First-principles data

Within r2SCAN+D3(BJ), 2H-vanadium(IV) selenide is found to have a largest on-site spin moment of 1.102 μB.